First-principles data

Compound & Case & Method & Remark & Result \\
\hline
O vacancy with added SH near the interface of amorphous Al$_2$O$_3$ on amorphous InGaZnO$_4$ & depth in a-InGaZnO$_4$ = 0.2 Å, relative to interface 1 & r2SCAN meta-GGA & one site in one model; a lower structure may be missing; the passivant doesn't stay bonded at the defect; an unsure charge correction; not checked against measurements & passivation reaction energy (negative if exothermic) exchanging atoms with orthorhombic S8 and H2 molecules (Fermi level at mid-gap of amorphous InGaZnO4) -1.09 eV; passivation reaction energy (negative if exothermic) from H2S, releasing 1/2 H2 (Fermi level at mid-gap of amorphous InGaZnO4) -0.81 eV \\
Si dangling bond (backed by three O) with added SH near the interface of SiO2 on Si0.5Ge0.5(001) strained to Si & depth in a-SiO$_2$ = 3.2 Å, relative to interface 2 & HISS & one site in one model; the site was built around H, so may be tight; a lower structure may be missing; its depth differs with its charge; not checked against measurements & passivation reaction energy (negative if exothermic) exchanging atoms with orthorhombic S8 and H2 molecules (Fermi level at mid-gap of Si0.5Ge0.5) -2.78 eV; passivation reaction energy (negative if exothermic) from H2S, releasing 1/2 H2 (Fermi level at mid-gap of Si0.5Ge0.5) -2.28 eV \\